Simulation summary

## Ga₂O₃ (amorphous), O atom (neighbours Ga at 1.77 Å (which has 4 O), Ga at 1.94 Å (3 O), Ga at 1.95 Å (6 O); 3.23 Å from the defect) at an O vacancy (charge 0; the missing O was bonded to 3 Ga; nearest metals Ga at 1.7 Å, Ga at 1.9 Å, Ga at 3.1 Å, Ga at 3.2 Å and Ga at 3.7 Å)
HSE06 ΔSCF on r2SCAN geometries results
remark: not checked against measurements; a learned potential made the glass; includes a lasting rearrangement of the glass
core-level O 1s binding-energy shift (relative to its element's mean in the defect-free film): -0.89 eV

## pyridine(ads) on the bare (111) facet of Rh, not dissociated, surface concentration 1.01E14 cm-2
rev-vdW-DF2 results
remark: the same calculation in r2SCAN+rVV10 missed its lab check
adsorption energy (negative if bound): -2.33 eV